DFT results

* bare RuAl(110), Cl atom (in Cl3Nb; bonded to Nb, and to Ru of the surface) of reacted NbCl5 (split into Cl3Nb (on Al and Ru) and 2 × Cl (on Al and Ru)), coverage 1.00 per nm²: r²SCAN ΔSCF on r²SCAN+rVV10 geometries (remark: not checked against measurements; other products may be lower) Cl 2p3/2 core-electron binding energy (CEBE) shift, with the work function of the surface without adsorbate added, vs. the mean CEBE of the inequivalent Cl atoms attached to Nb in an isolated NbCl₅ molecule -2.35 eV, initial-state part of the Cl 2p3/2 shift (relative to Cl bonded to Nb in gaseous NbCl5, the mean over its unlike such atoms, after adding the adsorbate-free surface's work function) -0.02 eV, final-state (screening) part of the Cl 2p3/2 shift (relative to Cl bonded to Nb in gaseous NbCl5, the mean over its unlike such atoms, after adding the adsorbate-free surface's work function) -2.33 eV
* pristine Co(0001), Cl atom (in ClSi; bonded to Si) of reacted Si2Cl6 (split into Cl3Si2 (on Co) and 3 × Cl (on Co)), adsorbed at a surface density of 1.19 × 10¹⁴ per cm²: RPBE ΔSCF on r²SCAN+rVV10 geometries (remark: not checked against measurements; other products may be lower) Cl 2p3/2 binding energy shift relative to Cl bonded to Si in gas-phase Si₂Cl₆ (work function of the adsorbate-free surface added) -2.39 eV
* β-Si₃N₄(0001) surface with 6.0 NH₂ and 6.0 NH groups per nm², Cl atom (in BClH2N; bonded to B) of the adsorbed product of the step N-BCl2* + NH3 → N-BCl(NH2)* + HCl (earlier: BCl3 binds at N-H and loses Cl as HCl), adsorbed at a surface density of 0.67 × 10¹⁴ per cm²: HSE06 ΔSCF on r²SCAN+rVV10 geometries (remark: not checked against measurements; the product may have lower forms) Cl 2p3/2 core-level shift with respect to B-bound Cl in gaseous BCl₃ -3.25 eV
* HfO₂(1̄11) (monoclinic, clean surface), Cl atom (in Cl3Si; bonded to Si, and to Hf of the surface; one of 2 alike) of reacted SiCl4 (split into Cl3Si (on Hf and O) and Cl (on Hf)), adsorbed at a surface density of 0.76 × 10¹⁴ per cm²: PBEsol ΔSCF on r²SCAN+rVV10 geometries (remark: not checked against measurements; other products may be lower) Cl 2p3/2 core-level shift with respect to Si-bound Cl in gaseous SiCl₄ -0.98 eV
* Si0.5Ge0.5(100)-(2×1), with one H on each dimer atom, Cl atom (in Cl2Si; bonded to Si; one of 2 alike) of reacted SiCl2 (inserted into a surface Ge-Si bond), coverage 0.82 per nm²: HSE06 ΔSCF on r²SCAN+rVV10 geometries (remark: not checked against measurements; one random arrangement of the alloy; other products may be lower) Cl 2p3/2 core-level shift with respect to Si-bound Cl in gaseous SiCl₂ -2.04 eV
* Ir(111)-(2×2)-O (θ = 1/4, fcc sites), Cl atom (in a molecule with no bond to the surface; bonded to 2 F) of intact adsorbed ClF3, adsorbed at a surface density of 0.98 × 10¹⁴ per cm²: RPBE ΔSCF on r²SCAN+rVV10 geometries (remark: not checked against measurements; partly dissociated, with a bond stretched by over 18%; at best metastable, as a reacted form is lower; a charge-transfer final state, so the main line may lie higher) work-function-corrected Cl 2p3/2 binding energy shift vs. Cl with 3 bonded F neighbours in ClF₃ vapour (Φ of the adsorbate-free surface added) -6.00 eV
* dried amorphous SiO2, with strained, exposed Si and 1.4 free OH per nm², Cl atom (in AlCl2; bonded to Al; accepting an H bond from O) of reacted AlCl3 (split into AlCl2 (on O) and Cl (on Si)), coverage 0.69 per nm²: PBEsol ΔSCF on r²SCAN+rVV10 geometries (remark: not checked against measurements; one small patch, and a learned potential made the glass; the surface is metastable, as it has a lower form; other products may be lower) Cl 2p3/2 core-level shift with respect to Al-bound Cl in gaseous AlCl₃ -1.31 eV
* pristine Cu(111), Cl atom (in Cl3Si; bonded to Si, and to Cu of the surface) of reacted SiCl4 (split into Cl3Si (on Cu) and Cl (on Cu)), adsorbed at a surface density of 1.14 × 10¹⁴ per cm²: r²SCAN ΔSCF on r²SCAN+rVV10 geometries (remark: not checked against measurements; other products may be lower) Cl 2p3/2 binding energy shift relative to Cl bonded to Si in gas-phase SiCl₄ (work function of the adsorbate-free surface added) -2.89 eV, Cl 2p3/2 BE shift, initial-state part (adsorbate-free surface WF added, reference: Cl bonded to Si in gas-phase SiCl₄) -0.15 eV, final-state effect on the Cl 2p3/2 core-electron binding energy shift from Cl bonded to Si in gaseous SiCl₄, with energy scales aligned by adding the adsorbate-free surface's work function -2.74 eV
* NiAl(110) (clean surface), Cl atom (in Cl3MoO; bonded to Mo, and to Al of the surface; Cl-Mo 2.52 Å, Cl-surface Al 2.44 Å) of reacted MoOCl4 (split into Cl3MoO (on Al and Ni) and Cl (on Al and Ni)), adsorbed at a surface density of 1.08 × 10¹⁴ per cm²: RPBE ΔSCF on r²SCAN+rVV10 geometries (remark: not checked against measurements; other products may be lower) Cl 2p3/2 binding energy shift relative to Cl bonded to Mo in gas-phase MoOCl₄ (work function of the adsorbate-free surface added) -2.51 eV
* amorphous InGaZnO4 with 6.9 OH per nm², Cl atom (bonded to Si; Cl-Si 2.14 Å; one of 2 alike) of intact adsorbed SiHCl3, coverage 0.86 per nm²: r²SCAN ΔSCF on r²SCAN+rVV10 geometries (remark: not checked against measurements; one small patch, and a learned potential made the glass; the surface is metastable, as it has a lower form; at best metastable, as a reacted form is lower; a bond of the surface opens) Cl 2p3/2 core-level shift with respect to Si-bound Cl in gaseous SiHCl₃ -2.63 eV, Cl 2p3/2 initial-state shift vs. Si-bound Cl in SiHCl₃(g) -0.99 eV, screening term in ΔEB(Cl 2p3/2) relative to Si-bound Cl in SiHCl₃(g) -1.64 eV
* clean (0001) face of Al₂O₃ in the alpha phase, Cl atom (bonded to Al of the surface; one of 3 alike) of reacted PCl3 (split into P (on O) and 3 × Cl (on Al)), adsorbed at a surface density of 0.73 × 10¹⁴ per cm²: r²SCAN ΔSCF on r²SCAN+rVV10 geometries (remark: not checked against measurements; other products may be lower) Cl 2p3/2 core-level shift with respect to P-bound Cl in gaseous PCl₃ -3.00 eV, Cl 2p3/2 initial-state shift vs. P-bound Cl in PCl₃(g) -2.50 eV, screening term in ΔEB(Cl 2p3/2) relative to P-bound Cl in PCl₃(g) -0.50 eV
* bare Ge(100), with buckled dimers (p(2×2)), Cl atom (bonded to Hf, and to Ge of the surface) of intact adsorbed HfCl4, coverage 0.78 per nm²: PBEsol ΔSCF on r²SCAN+rVV10 geometries (remark: not checked against measurements) Cl 2p3/2 core-level shift with respect to Hf-bound Cl in gaseous HfCl₄ -2.11 eV
* hydroxylated wurtzite ZnO(0001), with 5.6 bridging OH per nm², Cl atom (bonded to 2 Zn of the surface; one of 2 alike) of reacted BCl3 (split into BCl (on O) and 2 × Cl (on Zn)), coverage 0.92 per nm²: r²SCAN ΔSCF on r²SCAN+rVV10 geometries (remark: not checked against measurements; the slab has an unscreened polarization field; other products may be lower) Cl 2p3/2 core-level shift with respect to B-bound Cl in gaseous BCl₃ -5.41 eV, Cl 2p3/2 initial-state shift vs. B-bound Cl in BCl₃(g) -3.38 eV, screening term in ΔEB(Cl 2p3/2) relative to B-bound Cl in BCl₃(g) -2.03 eV
* Si(100)-(2×1), with one F on each dimer atom, Cl atom (in Cl3Zr; bonded to Zr; one of 3 alike) of reacted ZrCl4 (split into Cl3FZr (with F from the slab, on F) and Cl (on Si)), coverage 0.85 per nm²: HSE06 ΔSCF on r²SCAN+rVV10 geometries (remark: not checked against measurements; other products may be lower) Cl 2p3/2 core-level shift with respect to Zr-bound Cl in gaseous ZrCl₄ -1.33 eV
* pristine Ru(0001), Cl atom (in ClSi; bonded to Si) of reacted Si2Cl6 (split into ClSi (on Ru), 3 × Cl (on Ru) and Cl2Si (on Ru)), adsorbed at a surface density of 0.99 × 10¹⁴ per cm²: r²SCAN ΔSCF on r²SCAN+rVV10 geometries (remark: not checked against measurements; other products may be lower) Cl 2p3/2 binding energy shift relative to Cl bonded to Si in gas-phase Si₂Cl₆ (work function of the adsorbate-free surface added) -2.14 eV, Cl 2p3/2 BE shift, initial-state part (adsorbate-free surface WF added, reference: Cl bonded to Si in gas-phase Si₂Cl₆) 0.10 eV, final-state effect on the Cl 2p3/2 core-electron binding energy shift from Cl bonded to Si in gaseous Si₂Cl₆, with energy scales aligned by adding the adsorbate-free surface's work function -2.24 eV
* AlN(0001) with 3/4 ML of F (1 ML = one per top-layer Al atom), Cl atom (bonded to Al of the surface) of reacted AlMe2Cl (split into C2H6Al (on Al and F) and Cl (on Al)), adsorbed at a surface density of 1.00 × 10¹⁴ per cm²: r²SCAN ΔSCF on r²SCAN+rVV10 geometries (remark: not checked against measurements; the slab has an unscreened polarization field; other products may be lower) core-level Cl 2p3/2 binding-energy shift (relative to Cl bonded to Al in gaseous AlMe2Cl) -0.72 eV, initial-state part of the Cl 2p3/2 shift (relative to Cl bonded to Al in gaseous AlMe2Cl) 0.66 eV, final-state (screening) part of the Cl 2p3/2 shift (relative to Cl bonded to Al in gaseous AlMe2Cl) -1.38 eV
* adsorbate-free β-Ga₂O₃(010), Cl atom (in Cl3Hf; bonded to Hf) of the adsorbed product of the step HfCl4 → HfCl3* + Cl*, adsorbed at a surface density of 0.73 × 10¹⁴ per cm²: HSE06 ΔSCF on r²SCAN+rVV10 geometries (remark: not checked against measurements; the surface is metastable, as it has a lower form; the product may have lower forms) Cl 2p3/2 core-level shift with respect to Hf-bound Cl in gaseous HfCl₄ -0.91 eV
* half-monolayer (2×1) phase of O in triply coordinated sites on Mo(110), Cl atom (bonded to 3 Mo of the surface) of reacted MoOCl4 (split into Cl3MoO (on Mo and O) and Cl (on Mo)), adsorbed at a surface density of 0.89 × 10¹⁴ per cm²: r²SCAN ΔSCF on r²SCAN+rVV10 geometries (remark: not checked against measurements; other products may be lower) Cl 2p3/2 binding energy shift relative to Cl bonded to Mo in gas-phase MoOCl₄ (work function of the adsorbate-free surface added) -1.82 eV, Cl 2p3/2 BE shift, initial-state part (adsorbate-free surface WF added, reference: Cl bonded to Mo in gas-phase MoOCl₄) 0.49 eV, final-state effect on the Cl 2p3/2 core-electron binding energy shift from Cl bonded to Mo in gaseous MoOCl₄, with energy scales aligned by adding the adsorbate-free surface's work function -2.31 eV
* CoSi₂(111) without adsorbates, its outer trilayer consisting of one Co plane between two Si planes, Cl atom (in Cl3Ti; bonded to Ti) of reacted TiCl4 (split into Cl3Ti (on Co and Si) and Cl (on Co and Si)), adsorbed at a surface density of 0.91 × 10¹⁴ per cm²: RPBE ΔSCF on r²SCAN+rVV10 geometries (remark: not checked against measurements; other products may be lower) Cl 2p3/2 binding energy shift relative to Cl bonded to Ti in gas-phase TiCl₄ (work function of the adsorbate-free surface added) -3.06 eV
* hydroxylated MgO(111), with 13.1 bridging OH per nm², Cl atom (in Cl3Hf; bonded to Hf; accepting an H bond from O; one of 3 alike) of the adsorbed product of the step O-H* + HfCl4 → O-HfCl3* + HCl, coverage 1.09 per nm²: PBEsol ΔSCF on r²SCAN+rVV10 geometries (remark: not checked against measurements; the product may have lower forms) Cl 2p3/2 core-level shift with respect to Hf-bound Cl in gaseous HfCl₄ -4.76 eV
* hydroxylated monoclinic ZrO₂(1̄11) surface (4.5 bridging OH/nm²), Cl atom (in Cl3Hf; bonded to Hf, and to Zr of the surface) of the adsorbed product of the step O-H* + HfCl4 → O-HfCl3* + HCl, adsorbed at a surface density of 0.75 × 10¹⁴ per cm²: PBEsol ΔSCF on r²SCAN+rVV10 geometries (remark: not checked against measurements; the product may have lower forms) Cl 2p3/2 core-level shift with respect to Hf-bound Cl in gaseous HfCl₄ -3.13 eV
* pristine Rh(111), Cl atom (in BCl2; bonded to B, and to Rh of the surface; one of 2 alike) of reacted BCl3 (split into BCl2 (on Rh) and Cl (on Rh)), adsorbed at a surface density of 1.01 × 10¹⁴ per cm²: PBEsol ΔSCF on r²SCAN+rVV10 geometries (remark: not checked against measurements; other products may be lower) Cl 2p3/2 binding energy shift relative to Cl bonded to B in gas-phase BCl₃ (work function of the adsorbate-free surface added) -2.73 eV
* bare C54-TiSi2(001), Cl atom (bonded to H, and to Ti of the surface) of intact adsorbed HCl, coverage 0.64 per nm²: RPBE ΔSCF on r²SCAN+rVV10 geometries (remark: not checked against measurements; the thin slab distorts; the surface is metastable, as it has a lower form; at best metastable, as a reacted form is lower) Cl 2p3/2 binding energy shift relative to Cl bonded to H in gas-phase HCl (work function of the adsorbate-free surface added) -2.69 eV
* GaN(101̄0) (clean surface), Cl atom (bonded to Ga of the surface) of the adsorbed product of the step MoO2Cl2 → MoO2Cl* + Cl*, adsorbed at a surface density of 1.01 × 10¹⁴ per cm²: r²SCAN ΔSCF on r²SCAN+rVV10 geometries (remark: not checked against measurements; the product may have lower forms) Cl 2p3/2 core-level shift with respect to Mo-bound Cl in gaseous MoO₂Cl₂ -3.47 eV, Cl 2p3/2 initial-state shift vs. Mo-bound Cl in MoO₂Cl₂(g) -2.15 eV, screening term in ΔEB(Cl 2p3/2) relative to Mo-bound Cl in MoO₂Cl₂(g) -1.32 eV
* clean NiSi(010) (Pnma setting, b the shortest axis), Cl atom (bonded to Mo, and to Si of the surface; one of 2 alike) of intact adsorbed MoOCl4, adsorbed at a surface density of 0.89 × 10¹⁴ per cm²: PBEsol ΔSCF on r²SCAN+rVV10 geometries (remark: not checked against measurements; the thin slab distorts; the surface is metastable, as it has a lower form; at best metastable, as a reacted form is lower) Cl 2p3/2 binding energy shift relative to Cl bonded to Mo in gas-phase MoOCl₄ (work function of the adsorbate-free surface added) -2.03 eV
* hydroxylated (001) face of anatase-phase TiO₂ bearing 4.7 terminal OH groups per square nanometer, Cl atom (in Cl3Ti; bonded to Ti; one of 2 alike) of the adsorbed product of the step O-H* + TiCl4 → O-TiCl3* + HCl, adsorbed at a surface density of 0.78 × 10¹⁴ per cm²: r²SCAN ΔSCF on r²SCAN+rVV10 geometries (remark: not checked against measurements; the real surface's full reconstruction is left out; the product may have lower forms) Cl 2p3/2 core-level shift with respect to Ti-bound Cl in gaseous TiCl₄ -2.07 eV, Cl 2p3/2 initial-state shift vs. Ti-bound Cl in TiCl₄(g) -0.92 eV, screening term in ΔEB(Cl 2p3/2) relative to Ti-bound Cl in TiCl₄(g) -1.15 eV